First-principles data

formula	space group	system	method	3D migration barrier of interstitial H (HSE06) [eV]
charge-disproportionated CaFeO3	-	ion: H, by: interstitial, directions: 3	HSE06 (on a learned potential's structures, which DFT didn't relax again where its forces were small, with any size correction from that potential's own relaxations, and in HSE06's lattice)	0.42
brunogeierite (Fe2GeO4)	-	ion: H, by: interstitial, directions: 3	HSE06 (on a learned potential's structures, which DFT didn't relax again where its forces were small, with any size correction from that potential's own relaxations, and in HSE06's lattice)	0.16
cubic perovskite SrGeO3	-	ion: H, by: interstitial, directions: 3	a search for hops corrected in HSE06 (with a learned potential, which alone relaxed some or all structures)	0.30
rhombohedral Ac2FeAlO6	R-3	ion: H, by: interstitial, directions: 3	HSE06 (on a learned potential's structures, which DFT didn't relax again where its forces were small, with any size correction from that potential's own relaxations, and in HSE06's lattice)	0.35